DFT results

We ran optB88-vdW on the (11-20) face of La<sub>3</sub>N<sub>2</sub>S (P-3m1) (5.7 Å film) (remark: doubtful: it includes the strain energy of another functional's geometry) and found that its surface energy is 1.51 J/m².
We ran PBEsol on a (001)-cut slab of Cu<sub>3</sub>Sn (about 10 Å thick, with In for the outermost Sn) and found that its average distance from each atom to its closest neighbor is 2.566 Å, its vertical distance between the top and bottom atoms is 8.091 Å and its distance from a substituted site to the nearest host atom in the film is 2.695 Å.
We ran r²SCAN on the (100) face of RbCuO<sub>2</sub> (Cmcm) (4.9 Å film) and found that its E<sub>vac</sub> − E<sub>CBM</sub> is 1.73 eV.
We ran HSE06 on AgInSTe (I2<sub>1</sub>2<sub>1</sub>2<sub>1</sub>) and found that its computed widest gap in the density of states around E<sub>F</sub> is 1.158 eV and its computed ε(lowest unoccupied) − ε(highest occupied) is 1.158 eV.
We ran HSE06 on an Al atom occupying a Cd lattice site in Cs<sub>3</sub>CdH<sub>5</sub> (I4/mcm) (1 in 4) and found that its computed widest gap in the density of states around E<sub>F</sub> is 3.347 eV and its computed ε(lowest unoccupied) − ε(highest occupied) is 0.000 eV.
We ran PET-OMat-S (machine-learned potential) on Sc2Ag3 (I4/mmm) and found that its mean atomic volume is 19.6 Å3/atom.
When a neutral In vacancy (site 3 of 3) in Au<sub>7</sub>In<sub>6</sub>Sb<sub>2</sub> (P-3m1) (45-atom cell) is calculated with HSE06, the density of states within about 0.4 eV of the Fermi energy is 0.338 states/eV per atom.
When ErV2Ga4 (I4/mmm) is calculated with r²SCAN (remark: doubtful: it includes the strain energy of another functional's geometry), the heat of formation is -0.51 eV atom⁻¹.
We ran HSE06+D3(BJ) on a sheet of ZrTi2Se6 (C2/m) (1 layer) and found that its ionization energy is 5.63 eV.
When a neutral Al vacancy in TiAuAl<sub>2</sub> (P4/mmm) (32-atom cell, from the pure elements) is calculated with r2SCAN+SOC, the E<sub>f</sub> is 2.11 eV.
We ran PBEsol on ordered Cs<sub>1.5</sub>K<sub>0.5</sub>AgSb<sub>0.5</sub>As<sub>0.5</sub> (Pm) (remark: doubtful) and found that its effective mass of electrons is 0.46 mₑ.
We ran PBEsol on ZrAu<sub>2</sub>Al<sub>2</sub> (P4/nmm) and found that its frequency of the lowest Γ-point optical mode (negative values denote imaginary frequencies) is 45.49 1/cm.
We ran r2SCAN+D3(BJ) on the (11-20) face of ordered Cd<sub>0.8</sub>Hg<sub>0.2</sub>S<sub>0.8</sub>Se<sub>0.2</sub> (R3m) (8.3 Å film) and found that its ionization energy is 6.07 eV.
When the (010) face of ordered MoSi<sub>0.5</sub>Ge<sub>1.5</sub> (Cm) (6.5 Å film) is calculated with PBEsol, the work function φ is 4.69 eV.
When a neutral Ru interstitial in La<sub>9</sub>Ru<sub>4</sub>In<sub>5</sub> (I4/mmm) (36-atom cell, from the pure elements) is calculated with r2SCAN+SOC (remark: doubtful: it includes the strain energy of another functional's geometry), the E<sub>f</sub> is 0.67 eV.
When I substituting for Te (site 2 of 3) in 1T'-TaTe2 (C2/m) (1 in 18) is calculated with rVV10 (remark: doubtful: the cells may differ in a second way, such as a distortion that only some of them made, so their differences needn't come from the stated change), the substitution energy is -0.57 eV.